DFT results

At the optB86b-vdW level, In2Ga2NAs3 (Cm) (remark: doubtful: it includes the strain energy of another functional's geometry) shows an energy of mixing from Ga4NAs3 and In4NAs3 in the Cm structure of -18.41 meV/atom.